r²SCAN predicts that PtK$_2$RbO$_4$ (space group I$\bar{4}$m2) has a magnitude of the O quadrupole coupling constant of 5.51 MHz and a highest O NQR frequency of 1.65 MHz. r²SCAN gives ZnCu$_6$ (space group R$\bar{3}$) an imaginary dielectric function ε$_2$ (interband only) at 3 eV of 5.0 and an imaginary dielectric function ε$_2$ (interband only) at 5 eV of 7.7. r²SCAN+rVV10 gives InBeKCl$_4$ (space group P2$_1$/m) an average volume per atom of 25.4 A^3/atom. r²SCAN+rVV10 predicts that Nd2GeCl2 (space group P-3m1) has a principal component of the electric field gradient at the germanium site of -1.53 ×10²¹ V/m², a η$_Q$(Ge) of 0.00, a magnitude of the Ge quadrupole coupling constant of 7.27 MHz, a highest Ge NQR frequency of 1.21 MHz, a principal component of the electric field gradient at the chlorine site of -1.58 ×10²¹ V/m² and a η$_Q$(Cl) of 0.00. r²SCAN+rVV10 gives Bi$_{12}$Ni$_4$Sr (space group Im$\bar{3}$) a shear modulus of 24.9 GPa, a modulus of elasticity of 66.8 GPa, a Poisson's coefficient ν of 0.34, a density of 10.5 g/cc, a hydrostatic bulk modulus of 70.3 GPa and a universal anisotropy of 0.74. r²SCAN+rVV10 shifted to the HSE06 gap predicts that Mg$_4$RbSb$_2$As (space group P4/mmm) has a theoretical onset energy in excess of the band gap E$_g$ of 0.12 eV, an optical absorption edge at 10 μm⁻¹ (direct transitions only) of 2.76 eV, a direct optical absorption coefficient α at λ = 589 nm of 1.7 per μm and an ideal solar cell efficiency for a 0.5 μm thick absorber with direct absorption only of 25.8 %. r²SCAN predicts that BaZrAs$_2$O$_8$ (space group P$\bar{3}$) has a magnitude of the Zr quadrupole coupling constant of 22.5 MHz, a highest Zr NQR frequency of 6.75 MHz, a principal component of the electric field gradient at the arsenic site of -7.60 ×10²¹ V/m², a η$_Q$(As) of 0.00, a magnitude of the As quadrupole coupling constant of 57.2 MHz and a highest As NQR frequency of 28.6 MHz. r²SCAN+rVV10 predicts that SnY$_4$Sb$_2$Se (space group P2/m) has a C11 of 116 GPa, a C12 of 35.8 GPa, a C13 of 46.3 GPa, a C22 of 109 GPa, a C23 of 49.7 GPa and a C33 of 102 GPa.